formula & symmetry & case & theory & remark & result \\
\hline
monoclinic AlCl3 & C2/m & +1% [010] uniaxial strain, lateral dimensions fixed & PBE+D3(BJ) & - & strain energy per atom 0.443 meV atom⁻¹; uniaxial stress (+ tensile, − compressive) 0.724 GPa \\
BaScAg$_{2}$Sb$_{4}$ & P4mm & - & PBEsol & - & formation energy per atom -0.47 eV atom⁻¹ \\
NbMo3C2N2 & P3m1 & - & optB86b-vdW & - & theoretical electronic band gap 0.00 eV \\
Pb2CoZnSe4 & P4/mmm & - & PBEsol & - & formation energy per atom -0.11 eV atom⁻¹ \\
KGdIr$_{2}$S$_{6}$ & P4/mmm & pressure: 1 GPa & PBE & - & electronic density of states near the Fermi level (within about 0.2 eV) 0.755 states/eV per atom; electron spin polarization in an energy window around E$_{F}$ 3.86 % \\
SbBiO$_{4}$ & Cmcm & in the ReBiO$_{4}$ lattice & LDA & - & average nearest-neighbor distance 2.007 Å; mean Sb-site bond distance (CN = 6) 1.950 Å \\
CuAu-ordered In$_{0.5}$Ga$_{0.5}$Sb & - & - & LDA & without LO-TO splitting & ω$_{max}$(Γ) 211 cm-1 \\
trigonal Te & P3$_{1}$21 & +1% uniaxial strain parallel to [11$\bar{2}$0] & LDA & - & strain energy per atom 0.189 meV atom⁻¹; uniaxial stress (+ tensile, − compressive) 0.336 GPa \\
TiSiC$_{2}$ & P3m1 & P3m1 ordering, 38% unlike pairs & PET-OMat-S (machine-learned potential) & - & K$_{0}$ 176 GPa \\
AlNbC$_{2}$ & P6$_{3}$mc & - & PBE & - & effective mass of electrons 0.51 m_e \\
ordered Sn$_{0.4375}$Si$_{0.5625}$ & R3m & - & LDA & - & volume per atom 25.0 Å^3/atom \\
CeIr$_{2}$P$_{2}$ & P4/nmm & - & PBEsol & - & mass per unit volume 12.09 g/cm3; average nearest-neighbor distance 2.508 Å; unit cell dimension a 4.113 Å; c 9.528 Å; mean first-shell distance at the Ir site 2.384 Å \\